Computed values

According to HSE06, InAl5As5Sb in Cm has a shortest Al–X distance (X in the first shell) of 2.424 Å and a maximum distance from Al to its first-shell neighbors of 2.648 Å.
According to r²SCAN, Ga2AlP3 in Cm has a shortest Al–X distance (X in the first shell) of 2.358 Å and a maximum distance from Al to its first-shell neighbors of 2.376 Å.
At the HSE06 level, Mg3Al2P4 in C2/c shows a shortest Al–X distance (X in the first shell) of 2.356 Å and a maximum distance from Al to its first-shell neighbors of 2.402 Å.